Simulation summary

clean GaAs(110), surface As atom (bonded to 3 Ga, and to Ta of the adsorbate; 0.1 Å below the adsorbate-free surface's top heavy atom) beside intact adsorbed Ta(NMe2)5, coverage 0.74 × 10¹⁴ cm⁻²
functional: r2SCAN ΔSCF on r2SCAN+rVV10 geometries
remark: its lab check passed, but had no case like this; its calibration, in a metal, may not carry over
E$_{B}$(As 3d5/2) (adsorbate-free surface E$_{vac}$ = 0, calibrated to one experimental line): 45.40 eV

decomposition of adsorbed SiI$_{2}$OCH(CH$_{3}$)$_{2}$ to adsorbed CH$_{3}$CH(CH$_{3}$)O and adsorbed SiI$_{2}$ on Si/Ti-terminated Ti$_{5}$Si$_{3}$(0001)
functional: rev-vdW-DF2
remark: this method missed its lab check; the program warned about an electronic state; the saddle has no imaginary mode on a rigid slab
activation energy from the adsorbed reactant: 1.00 eV

otherwise H-terminated Ge(001)-(2×1), reaction B(C2H5)2* → BH(C2H5)* + C2H4(g) (β-hydride elimination; the group's β H atom goes to the B atom that bore the alkyl) at the two atoms of one dimer (Ge-B(C2H5)2 and Ge-H), periodic surface cell, 2.56 nm²
functional: RPBE//r2SCAN+rVV10
remark: not checked against measurements; a lower path may exist; no saddle was found
activation barrier: 1.17 eV

α-quartz SiO$_{2}$ in P3$_{2}$21, Ge–F complex ($\mathrm{Ge_{Si}}$–$\mathrm{F_{i}}$), most stable geometry for each charge state
functional: r2SCAN meta-GGA
remark: not checked against measurements
transition level ε(0/−) measured from the VBM: 1.08 eV
pressure coefficient of the (0/-1) transition level relative to the valence band maximum: 62 meV/GPa
pressure coefficient of the (0/-1) transition level relative to the conduction band, as depth below the CBM: 32 meV/GPa

Ge$_{4}$SeS$_{3}$ in P$\bar{1}$, Ga incorporated on the Ge sublattice, ordered alloy, Wyckoff position 2i, coordinated by 3 S at an average distance of 2.44 Å
functional: r2SCAN+rVV10 with HSE06 band edges
remark: this method missed its lab check
transition level ε(+/0) measured from the VBM: 0.27 eV
transition level ε(+/0) measured down from the CBM: 1.35 eV
transition level ε(0/−) measured from the VBM: 0.54 eV
transition level ε(0/−) measured down from the CBM: 1.08 eV

Cl atom transfer from adsorbed AlCl₃ to the Al-terminated NiAl(100) surface, leaving AlCl₂*
functional: harmonic transition-state theory on RPBE//rev-vdW-DF2
log10 k$_{f}$(200 °C) in s⁻¹: 10.5
log10 k$_{f}$(300 °C) in s⁻¹: 11.0
log10 k$_{f}$(400 °C) in s⁻¹: 11.3
log10 of the backward rate constant in site⁻¹ s⁻¹ at 300 °C and unit coverages: 10.1
log10 of the fraction of gas-phase collisions with the surface that lead to reaction at 300 °C: 0.0

amorphous In-Ga-Zn-O (In:Ga:Zn = 1:3:2), In atom (with a share of the trapped electrons; neighbours O at 2.23, 2.24, 2.25, 2.25 and 2.46 Å; nearest metal Ga at 2.57 Å; 3.62 Å from the defect) at interstitial H (charge -1; as a hydroxyl; nearest metals Ga at 2.3 Å, Zn at 2.4 Å, Zn at 2.7 Å, In at 2.8 Å and Ga at 2.8 Å)
functional: r2SCAN meta-GGA
remark: not checked against measurements; a learned potential made the glass; metals trap two of the electrons, and in HSE06 such forms are almost never as stable as charge +1; includes a lasting rearrangement of the glass; without the cell's charged background, about 0.2 eV higher per unit of positive charge; with the core hole its sign may differ
ΔE$_{B}$(In 1s, initial state) with respect to the pristine-film In average: 0.41 eV
In 1s binding energy shift without final-state effects, relative to the same atom in the absence of the defect: 0.30 eV

defect complex of C_O and H near the interface of amorphous HfO$_{2}$ on amorphous In$_{2}$O$_{3}$, depth in a-In$_{2}$O$_{3}$ = 2.3 Å, relative to interface 1
functional: TASK
remark: one site in one model; one charge is only metastable; a nearby site is lower; a lower state of another sort isn't counted; includes a wider rearrangement of the stack; an unsure charge correction; the same calculation in HSE06 missed its lab check
ε(+5/+4) − E$_{VBM}$, a-In$_{2}$O$_{3}$: 3.70 eV

a-In$_{2}$O$_{3}$, O atom (bonded to 4 In; 3.11 Å from the defect) at an O vacancy holding one H (charge +1; as H on metal; the missing O was bonded to 4 In; nearest metals In at 2.3 Å, In at 2.4 Å, In at 2.5 Å, In at 2.6 Å and In at 3.5 Å)
functional: r2SCAN meta-GGA
remark: not checked against measurements; a learned potential made the glass; without the cell's charged background, about 0.2 eV higher per unit of positive charge; with the core hole its sign may differ
ΔE$_{B}$(O 1s, initial state) with respect to the pristine-film O average: 0.39 eV
O 1s binding energy shift without final-state effects, relative to the same atom in the absence of the defect: 0.02 eV

reaction Al(acac)* → Al* + acac* on Al/Cu-terminated η2-CuAl(001) (axes b < c < a), acac: acetylacetonate
functional: optB88-vdW//rev-vdW-DF2
remark: the same calculation in rev-vdW-DF2 missed its lab check; DFT didn't follow the whole path
activation energy from the adsorbed reactant: 1.26 eV

IrAl in Pm$\bar{3}$m, vacancy-mediated Ta diffusion, substitutional on the Al site, paired with V_Al
functional: r2SCAN meta-GGA
Bader charge on Ta at the saddle point: 1.67 e
transition-state tantalum magnetic moment: 0 μ_B
transition-state relaxation volume: 8.2 Å^3
d$_{min}$(Ta-Ir) at the TS: 2.32 Å
d$_{min}$(Ta-Al) at the TS: 3.00 Å

B-Nb$_{2}$O$_{5}$ in C2/c, Pb incorporated on the Nb sublattice
functional: HSE06 hybrid DFT
nearest-neighbour Pb–O distance, charge state +1: 2.09 Å
Δr(Pb) from the lattice site, q = +1: 0.12 Å
nearest-neighbour Pb–O distance, charge state -1: 2.04 Å
Δr(Pb) from the lattice site, q = -1: 0.06 Å
nearest-neighbour Pb–O distance, charge state -3: 2.27 Å
Δr(Pb) from the lattice site, q = -3: 0.31 Å

short-circuited TiN(111)/wz-ZnO(0001)/TiN(111) heterostructure with each electrode terminated by its N plane, 8 cation layers thick, rock-salt TiN strained to match the film, single domain
functional: RPBE on r2SCAN+rVV10 geometries
remark: the same calculation in HSE06 missed its lab check; an electrode reconstructed; an interface reacted; a band edge may be pinned at the Fermi level
electron barrier height for polarization directed away from the interface: 0.53 eV
n-type SBH (polarization into the interface): 0.23 eV
p-type Schottky barrier with polarisation pointing away from the interface: 0.38 eV
p-type Schottky barrier with polarisation pointing towards the interface: 0.69 eV

amorphous Ta2O5 with 4.7 OH per nm², reaction O-H* + O-Zr(NMe2)3* → (O)2Zr(NMe2)2* + HNMe2 (later ligand exchange; following O-H* + Zr(NMe2)4 → O-Zr(NMe2)3* + HNMe2; the grafted Zr is bonded to two O and one OH of the surface), 1.27 nm² cell
functional: HSE06-D3(BJ)//r2SCAN+rVV10
remark: r2SCAN+rVV10 missed its lab check on barriers; one patch of a glass that a learned potential made; the proton has already passed before the step; the saddle may be that of another motion; the starting fragment isn't quite the equation's
barrier height with respect to the start of the path: 0.47 eV
activation energy of the reverse reaction starting from the adsorbed products: 0.14 eV
energetic span δE, max(E$_{j}$ − E$_{i}$) with state j after state i, desorption included: 1.05 eV

a-InGaZnO$_{4}$, 14 O atoms (those within 4 Å of the defect) at an O vacancy holding one H (charge -1; as H on metal; the missing O was bonded to 1 In, 2 Ga and 1 Zn; nearest metals Ga at 1.5 Å, Zn at 1.7 Å, In at 2.4 Å, Ga at 2.5 Å and Ga at 2.9 Å)
functional: r2SCAN meta-GGA
remark: not checked against measurements; a learned potential made the glass; it may ionize in a larger cell; metals trap two of the electrons, and in HSE06 such forms are almost never as stable as charge +1; without the cell's charged background, about 0.2 eV higher per unit of positive charge
initial-state ⟨E$_{B}$(defect) − E$_{B}$(no defect)⟩ for the O 1s level of the same atoms: -0.05 eV

(0001) face of AlN with three quarters of its outermost aluminum atoms bound to OH and the remainder to H$_{2}$O, Zr atom (bonded to 4 Cl, and to 3 O of the surface) of intact adsorbed ZrCl4, coverage 1.00 × 10¹⁴ cm⁻²
functional: r2SCAN+rVV10
remark: the slab has an unscreened polarization field; the surface is metastable, as it has a lower form; partly dissociated, with a bond stretched by over 18%; a bond of the surface opens
minimum bond distance r$_{min}$(Zr–Cl): 2.44 Å
longest Zr-Cl bond distance: 2.74 Å
closest Zr–O contact distance to the surface: 2.15 Å
longest Zr–O bond length to the surface: 2.31 Å
height relative to the topmost heavy atom of the surface before adsorption: 1.5 Å

Sn substituting for Ga near the a-HfO$_{2}$/a-InGa$_{3}$Zn$_{2}$O$_{8}$ interface, site in the amorphous InGa$_{3}$Zn$_{2}$O$_{8}$ film, 2.6 Å off interface 1, CN = 4 (O)
functional: HISS
remark: one site in one model; shallow levels aren't counted
equilibrium charge state over the entire bandgap of amorphous InGa$_{3}$Zn$_{2}$O$_{8}$: 1 e

4H-SiC in P6$_{3}$mc, Cl–O complex ($\mathrm{Cl_{C}}$–$\mathrm{O_{i}}$), 4H polytype, charge +3, on the C site with 4 Si at 1.88 to 1.90 Å, atom: O with 1 C at 1.43 Å and 1 Si at 1.62 Å, part of the defect
functional: HSE06 ΔSCF on r2SCAN geometries
remark: such values missed their lab check
O 1s binding energy minus that of oxygen substituting for carbon in charge state +2: -1.14 eV

lone strontium atom on a free-standing one-layer 1T-PtS$_{2}$ membrane with one missing S atom in the top face
functional: RPBE on r2SCAN+rVV10 geometries
remark: not checked against measurements; assumes that the spin changes freely
permeation barrier through the sheet from the upper side, relative to the adsorption site where the atom lands: 2.94 eV
activation energy for passing through the sheet from below, starting from the landing site: 2.92 eV

amorphous In-Ga-Zn-O (In:Ga:Zn = 1:1:4), Zn atom (bonded to 4 O at 1.95 to 2.07 Å), pristine structure from quench run 6
functional: HSE06 on r2SCAN geometries
remark: such values missed their lab check; a learned potential made the glass; the sign means little, as η is near 1
⁶⁷Zn quadrupole coupling C_Q (eQV_zz/h): 13.0 MHz

fluorinated α-Al2O3(0001), with 10.2 F per nm², reaction Al(OH)* + 2 F* → Al vacancy + AlF2(OH)(g) at a top Al atom (originally bonded to 3 F and 3 O), in a rebuilt form of the surface, 1.37 nm² cell
functional: ωB97M-V//r2SCAN+rVV10
remark: not checked against measurements; the surface has many rebuilt forms, and lower ones may exist
ΔE$_{des}$ of the etch product: 5.30 eV

diffusion of subsurface N toward the W(100) surface, from the preferred subsurface site in the top 2.15 Å to the preferred adsorption site, at 1.2 N atoms per nm²
functional: r2SCAN+rVV10 + harmonic transition-state theory on rescaled rev-vdW-DF2 geometries and vibrations
remark: the same calculation in rev-vdW-DF2 missed its lab check
base-10 logarithm of the rate constant in s⁻¹ at 200 °C: -10.7
base-10 logarithm of the rate constant in s⁻¹ at 300 °C: -6.6
base-10 logarithm of the rate constant in s⁻¹ at 400 °C: -3.7

amorphous In-Ga oxide (In:Ga = 2:1), O atom (neighbours In at 2.08 Å (which has 5 O), In at 2.09 Å (5 O), In at 2.24 Å (6 O); 2.63 Å from the defect) at an O vacancy (charge +2; the missing O was bonded to 2 In and 1 Ga; nearest metals Ga at 2.1 Å, In at 2.3 Å, In at 2.4 Å, In at 3.4 Å and In at 3.6 Å)
functional: r2SCAN ΔSCF
remark: not checked against measurements; a learned potential made the glass; without the cell's charged background, about 0.2 eV higher per unit of positive charge
XPS chemical shift ΔE$_{b}$ of the O 1s level relative to its mean in the defect-free film: -0.17 eV

amorphous In-Zn-O with In:Zn = 1:1, pristine structure
functional: r2SCAN meta-GGA
remark: such values missed their lab check; a learned potential made the glass
mean absolute C_Q(¹⁷O), avg. of 7 quenched samples: 2.65 MHz
smallest site-averaged ¹⁷O C_Q magnitude among 7 quenched models: 2.51 MHz
largest site-averaged ¹⁷O C_Q magnitude among 7 quenched models: 2.89 MHz
sample-to-sample 1σ of the mean ¹⁷O quadrupolar coupling strength C_Q, 7 quenched samples: 0.13 MHz
average absolute ⁶⁷Zn quadrupole coupling constant C_Q over 7 quenched models: 21.2 MHz
mean size of the quadrupole coupling C_Q of ⁶⁷Zn, lowest of 7 quenched samples: 18.9 MHz

adsorbate-free monoclinic HfO$_{2}$($\bar{1}$11), reaction Ta(NMe2)5 → Ta(NMe2)4* + NMe2* (dissociative adsorption), periodic surface cell, 1.31 nm²
functional: RPBE//r2SCAN+rVV10
remark: not checked against measurements
binding energy before reaction (negative if bound): 1.25 eV
overall reaction energy, from the separated reactants to the product: 0.98 eV
reaction energy at the most stable site found, from separated reactants to product: 0.63 eV

near-interface H interstitial at HfO$_{2}$ on GaN(0001), N-face (000$\bar{1}$) GaN/HfO$_{2}$ interface 2, 0.1 Å on the GaN side, bonded to 1 N in charge state +1, to 2 Hf in charge state -1
functional: HISS
remark: one site in one model; the H stays a proton, with its electrons on the stack's own atoms; the same calculation in HSE06 missed its lab check
disproportionation energy U_eff for 2 D^q → D^(q+1) + D^(q−1), q = 0: -1.94 eV

GaP in F$\bar{4}$3m, indium on the gallium sublattice at the Ga core of an undissociated 60° perfect dislocation, Burgers vector 1/2⟨110⟩, line along ⟨110⟩, glide plane (111), core structure: glide set, with a 5/7 ring and a single period, one defect per 15.4 Å of line
functional: r2SCAN meta-GGA
nearest-neighbour distance of In in the bulk, charge state 0: 2.50 Å
Löwdin atomic charge on In in the bulk (q = 0): 0.32 e
relaxation volume in the bulk, charge state 0: 10.0 Å^3

CO on the Si-terminated (111) surface of NiSi$_{2}$ precovered with 15.6 Ni/nm², cell cross-section 1.15 nm^2
functional: optB88-vdW//rev-vdW-DF2
remark: the same calculation in rev-vdW-DF2 missed its lab check on clean surfaces
chemisorption or physisorption energy (negative if bound): -1.59 eV
E$_{ads}$ − E$_{ads}$(clean surface), positive if weaker: -1.33 eV

transition state of the gas-phase protolysis Pt(CH3)3Cp + CH3SH → Pt(CH3S)(CH3)2Cp + CH4, S = 0 pathway
functional: ωB97X-D3(BJ)
forming H–C bond length: 1.47 Å
Mayer's bond order for the nascent hydrogen-carbon bond: 0.34

one P atom on free-standing pristine monolayer 1H-WS2
functional: transition-state theory on HSE06-D3(BJ) on r2SCAN+rVV10 geometries
remark: not checked against measurements; the atom probably desorbs more easily than it passes; rough, by a factor of ten or more; no tunnelling
log10 of the rate constant in s⁻¹ for crossing the barrier through the sheet from the landing site at 25 °C: -46.7
log10 of the rate constant in s⁻¹ for crossing the barrier through the sheet from the landing site at 400 °C: -14.3

gaseous AuF2, name: gold difluoride
functional: binary-encounter-Bethe (BEB) theory on G0W0 levels//ωB97X-D3(BJ)
remark: not checked against measurements
total ionization cross section at an incident electron energy of 200 eV: 7.12 Å²
total ionization cross section at an incident electron energy of 500 eV: 4.61 Å²
total ionization cross section at an incident electron energy of 1000 eV: 2.91 Å²

Cl occupying the oxygen site in amorphous 2:1:2 In-Ga-Zn oxide
functional: DD-PBE0
remark: a learned potential made the glass; not checked against measurements; some of the neutral vacancies are shallow in r2SCAN, and may ionise in a larger cell
standard deviation over sites of the Fermi level, counted upwards from the conduction band minimum, at which the ion takes two electrons and parts into a neutral O vacancy and a distant ion (charge +1): 0.28 eV